{"formula": "TaGa3", "sg": "I4/mmm", "xc": "PBEsol", "phonon-limited electrical resistivity at 300 K in the lowest-resistivity direction [micro-ohm cm]": 26.34, "ρ_max/ρ_min over crystal directions": 1.10, "phonon contribution to the electrical resistivity at 77 K (Ziman formula) [micro-ohm cm]": 4.45, "phonon-limited temperature coefficient of resistivity α (300 K) [% per K]": 0.36, "Drude relaxation time at 300 K [fs]": 25.3, "unscreened plasma energy ħω_p calculated with the PBEsol functional [eV]": 2.67}
{"formula": "ZrNi₂Si₂", "sg": "I4/mmm, #139", "xc": "PBEsol", "phonon-limited electrical resistivity at 300 K in the lowest-resistivity direction [micro-ohm cm]": 8.51, "ρ_max/ρ_min over crystal directions": 1.79, "phonon contribution to the electrical resistivity at 77 K (Ziman formula) [micro-ohm cm]": 1.55, "phonon-limited temperature coefficient of resistivity α (300 K) [% per K]": 0.38, "Drude relaxation time at 300 K [fs]": 14.7, "unscreened plasma energy ħω_p calculated with the PBEsol functional [eV]": 5.26}
{"formula": "LiRe₂Rh₃", "sg": "P6̄m2, #187", "xc": "PBEsol", "phonon-limited electrical resistivity at 300 K in the lowest-resistivity direction [micro-ohm cm]": 12.03, "ρ_max/ρ_min over crystal directions": 4.85, "phonon contribution to the electrical resistivity at 77 K (Ziman formula) [micro-ohm cm]": 2.28, "phonon-limited temperature coefficient of resistivity α (300 K) [% per K]": 0.37, "Drude relaxation time at 300 K [fs]": 8.2, "unscreened plasma energy ħω_p calculated with the PBEsol functional [eV]": 6.05}
{"formula": "W₂Ir₃Zn", "sg": "P6̄m2, #187", "xc": "PBEsol", "phonon-limited electrical resistivity at 300 K in the lowest-resistivity direction [micro-ohm cm]": 7.92, "ρ_max/ρ_min over crystal directions": 2.03, "phonon contribution to the electrical resistivity at 77 K (Ziman formula) [micro-ohm cm]": 1.39, "phonon-limited temperature coefficient of resistivity α (300 K) [% per K]": 0.36, "Drude relaxation time at 300 K [fs]": 14.1, "unscreened plasma energy ħω_p calculated with the PBEsol functional [eV]": 6.04}
{"formula": "CaNi₂P₂", "sg": "I4/mmm, #139", "xc": "PBEsol", "phonon-limited electrical resistivity at 300 K in the lowest-resistivity direction [micro-ohm cm]": 8.31, "ρ_max/ρ_min over crystal directions": 2.00, "phonon contribution to the electrical resistivity at 77 K (Ziman formula) [micro-ohm cm]": 1.50, "phonon-limited temperature coefficient of resistivity α (300 K) [% per K]": 0.39, "Drude relaxation time at 300 K [fs]": 17.8, "unscreened plasma energy ħω_p calculated with the PBEsol functional [eV]": 4.70}
{"formula": "AlB2-type LuB2", "sg": "P6/mmm", "xc": "PBEsol", "phonon-limited electrical resistivity at 300 K in the lowest-resistivity direction [micro-ohm cm]": 9.01, "ρ_max/ρ_min over crystal directions": 1.13, "phonon contribution to the electrical resistivity at 77 K (Ziman formula) [micro-ohm cm]": 0.78, "phonon-limited temperature coefficient of resistivity α (300 K) [% per K]": 0.50, "Drude relaxation time at 300 K [fs]": 15.0, "unscreened plasma energy ħω_p calculated with the PBEsol functional [eV]": 5.91}
{"formula": "Nb₂ZnC", "sg": "P6₃/mmc, #194", "xc": "PBEsol", "phonon-limited electrical resistivity at 300 K in the lowest-resistivity direction [micro-ohm cm]": 49.71, "ρ_max/ρ_min over crystal directions": 1.06, "phonon contribution to the electrical resistivity at 77 K (Ziman formula) [micro-ohm cm]": 7.76, "phonon-limited temperature coefficient of resistivity α (300 K) [% per K]": 0.38, "Drude relaxation time at 300 K [fs]": 15.2, "unscreened plasma energy ħω_p calculated with the PBEsol functional [eV]": 2.52}
{"formula": "ScRhPd₄H₄", "sg": "Cmmm, #65", "xc": "PBEsol", "phonon-limited electrical resistivity at 300 K in the lowest-resistivity direction [micro-ohm cm]": 22.18, "ρ_max/ρ_min over crystal directions": 1.60, "phonon contribution to the electrical resistivity at 77 K (Ziman formula) [micro-ohm cm]": 2.83, "phonon-limited temperature coefficient of resistivity α (300 K) [% per K]": 0.498, "Drude relaxation time at 300 K [fs]": 13.0, "unscreened plasma energy ħω_p calculated with the PBEsol functional [eV]": 3.58}
{"formula": "Li2CuSn2", "sg": "I41/amd", "xc": "r²SCAN", "phonon-limited electrical resistivity at 300 K in the lowest-resistivity direction [micro-ohm cm]": 11.45, "ρ_max/ρ_min over crystal directions": 1.27, "phonon contribution to the resistivity at 77 K (Ziman formula, r2SCAN meta-GGA) [micro-ohm cm]": 1.90, "temperature coefficient of resistivity (TCR) due to electron-phonon scattering at 300 K, calculated with r2SCAN [% per K]": 0.37, "r2SCAN Drude scattering time τ at 300 K [fs]": 15.4, "intraband plasma energy at the r2SCAN level [eV]": 5.07}
{"formula": "Na₃BaSrN", "sg": "P3m1, #156", "xc": "r²SCAN", "phonon-limited electrical resistivity at 300 K in the lowest-resistivity direction [micro-ohm cm]": 6.86, "ρ_max/ρ_min over crystal directions": 22.37, "phonon contribution to the resistivity at 77 K (Ziman formula, r2SCAN meta-GGA) [micro-ohm cm]": 1.99, "temperature coefficient of resistivity (TCR) due to electron-phonon scattering at 300 K, calculated with r2SCAN [% per K]": 0.352, "r2SCAN Drude scattering time τ at 300 K [fs]": 31.6, "intraband plasma energy at the r2SCAN level [eV]": 3.92}
{"formula": "LaAl₂Si₂", "sg": "P3̄m1, #164", "xc": "PBEsol", "phonon-limited electrical resistivity at 300 K in the lowest-resistivity direction [micro-ohm cm]": 14.05, "ρ_max/ρ_min over crystal directions": 4.71, "phonon contribution to the electrical resistivity at 77 K (Ziman formula) [micro-ohm cm]": 2.57, "phonon-limited temperature coefficient of resistivity α (300 K) [% per K]": 0.38, "Drude relaxation time at 300 K [fs]": 13.5, "unscreened plasma energy ħω_p calculated with the PBEsol functional [eV]": 4.37}
{"formula": "Lu₂PtZn", "sg": "Fm3̄m, #225", "xc": "PBEsol", "phonon-limited electrical resistivity at 300 K in the lowest-resistivity direction [micro-ohm cm]": 23.16, "ρ_max/ρ_min over crystal directions": 1.00, "phonon contribution to the electrical resistivity at 77 K (Ziman formula) [micro-ohm cm]": 5.05, "phonon-limited temperature coefficient of resistivity α (300 K) [% per K]": 0.34, "Drude relaxation time at 300 K [fs]": 10.6, "unscreened plasma energy ħω_p calculated with the PBEsol functional [eV]": 4.46}
{"formula": "Ca₂MgPt₃", "sg": "R3̄m, #166", "xc": "PBEsol", "phonon-limited electrical resistivity at 300 K in the lowest-resistivity direction [micro-ohm cm]": 8.84, "ρ_max/ρ_min over crystal directions": 1.94, "phonon contribution to the electrical resistivity at 77 K (Ziman formula) [micro-ohm cm]": 2.53, "phonon-limited temperature coefficient of resistivity α (300 K) [% per K]": 0.35, "Drude relaxation time at 300 K [fs]": 20.8, "unscreened plasma energy ħω_p calculated with the PBEsol functional [eV]": 4.24}
{"formula": "shandite-type Ni₃Sn₂S₂", "sg": "R3̄m, #166", "xc": "PBEsol", "phonon-limited electrical resistivity at 300 K in the lowest-resistivity direction [micro-ohm cm]": 33.94, "ρ_max/ρ_min over crystal directions": 2.29, "phonon contribution to the electrical resistivity at 77 K (Ziman formula) [micro-ohm cm]": 7.07, "phonon-limited temperature coefficient of resistivity α (300 K) [% per K]": 0.364, "Drude relaxation time at 300 K [fs]": 11.8, "unscreened plasma energy ħω_p calculated with the PBEsol functional [eV]": 3.16}
{"formula": "LiAu2Al2", "sg": "P-3m1", "xc": "PBEsol", "phonon-limited electrical resistivity at 300 K in the lowest-resistivity direction [micro-ohm cm]": 7.25, "ρ_max/ρ_min over crystal directions": 1.14, "phonon contribution to the electrical resistivity at 77 K (Ziman formula) [micro-ohm cm]": 1.23, "phonon-limited temperature coefficient of resistivity α (300 K) [% per K]": 0.376, "Drude relaxation time at 300 K [fs]": 17.6, "unscreened plasma energy ħω_p calculated with the PBEsol functional [eV]": 5.95}
{"formula": "B2 ZrRu", "sg": "Pm-3m", "xc": "PBEsol", "phonon-limited electrical resistivity at 300 K in the lowest-resistivity direction [micro-ohm cm]": 6.26, "ρ_max/ρ_min over crystal directions": 1.00, "phonon contribution to the electrical resistivity at 77 K (Ziman formula) [micro-ohm cm]": 0.78, "phonon-limited temperature coefficient of resistivity α (300 K) [% per K]": 0.37, "Drude relaxation time at 300 K [fs]": 32.0, "unscreened plasma energy ħω_p calculated with the PBEsol functional [eV]": 4.94}
{"formula": "LiLaSn₂", "sg": "Cmcm, #63", "xc": "PBEsol", "phonon-limited electrical resistivity at 300 K in the lowest-resistivity direction [micro-ohm cm]": 32.75, "ρ_max/ρ_min over crystal directions": 4.10, "phonon contribution to the electrical resistivity at 77 K (Ziman formula) [micro-ohm cm]": 9.54, "phonon-limited temperature coefficient of resistivity α (300 K) [% per K]": 0.35, "Drude relaxation time at 300 K [fs]": 11.6, "unscreened plasma energy ħω_p calculated with the PBEsol functional [eV]": 3.06}
{"formula": "YAl2Si2", "sg": "P-3m1", "xc": "PBEsol", "phonon-limited electrical resistivity at 300 K in the lowest-resistivity direction [micro-ohm cm]": 10.06, "ρ_max/ρ_min over crystal directions": 9.36, "phonon contribution to the electrical resistivity at 77 K (Ziman formula) [micro-ohm cm]": 1.82, "phonon-limited temperature coefficient of resistivity α (300 K) [% per K]": 0.39, "Drude relaxation time at 300 K [fs]": 15.6, "unscreened plasma energy ħω_p calculated with the PBEsol functional [eV]": 4.68}
{"formula": "lanthanum diiodide (LaI₂)", "sg": "I4/mmm, #139", "xc": "r²SCAN", "phonon-limited electrical resistivity at 300 K in the lowest-resistivity direction [micro-ohm cm]": 44.84}
{"formula": "ordered PtCd₀.₅Zn₀.₅", "sg": "P4/mmm, #123", "xc": "PBEsol", "phonon-limited electrical resistivity at 300 K in the lowest-resistivity direction [micro-ohm cm]": 3.41, "ρ_max/ρ_min over crystal directions": 1.70, "phonon contribution to the electrical resistivity at 77 K (Ziman formula) [micro-ohm cm]": 0.95, "phonon-limited temperature coefficient of resistivity α (300 K) [% per K]": 0.35, "Drude relaxation time at 300 K [fs]": 24.4, "unscreened plasma energy ħω_p calculated with the PBEsol functional [eV]": 6.53}
{"formula": "CaGa₂Al₂", "sg": "I4/mmm, #139", "xc": "PBEsol", "phonon-limited electrical resistivity at 300 K in the lowest-resistivity direction [micro-ohm cm]": 17.55, "ρ_max/ρ_min over crystal directions": 2.64, "phonon contribution to the electrical resistivity at 77 K (Ziman formula) [micro-ohm cm]": 3.61, "phonon-limited temperature coefficient of resistivity α (300 K) [% per K]": 0.36, "Drude relaxation time at 300 K [fs]": 9.7, "unscreened plasma energy ħω_p calculated with the PBEsol functional [eV]": 4.77}
{"formula": "Ni₃Zn₅", "sg": "Cmmm, #65", "xc": "r²SCAN", "phonon-limited electrical resistivity at 300 K in the lowest-resistivity direction [micro-ohm cm]": 7.01, "ρ_max/ρ_min over crystal directions": 1.76, "phonon contribution to the resistivity at 77 K (Ziman formula, r2SCAN meta-GGA) [micro-ohm cm]": 1.53, "temperature coefficient of resistivity (TCR) due to electron-phonon scattering at 300 K, calculated with r2SCAN [% per K]": 0.36, "r2SCAN Drude scattering time τ at 300 K [fs]": 16.7, "intraband plasma energy at the r2SCAN level [eV]": 5.54}
{"formula": "ScNiZnAl", "sg": "F4̄3m, #216", "xc": "PBEsol", "phonon-limited electrical resistivity at 300 K in the lowest-resistivity direction [micro-ohm cm]": 24.51, "ρ_max/ρ_min over crystal directions": 1.00, "line resistivity at 8 nm linewidth and 300 K (square cross-section) [micro-ohm cm]": 34.2}
{"formula": "Th₂CPo", "sg": "R3̄m, #166", "xc": "PBEsol", "phonon-limited electrical resistivity at 300 K in the lowest-resistivity direction [micro-ohm cm]": 33.11, "ρ_max/ρ_min over crystal directions": 2.58, "phonon contribution to the electrical resistivity at 77 K (Ziman formula) [micro-ohm cm]": 6.49, "phonon-limited temperature coefficient of resistivity α (300 K) [% per K]": 0.38, "Drude relaxation time at 300 K [fs]": 26.1, "unscreened plasma energy ħω_p calculated with the PBEsol functional [eV]": 2.12}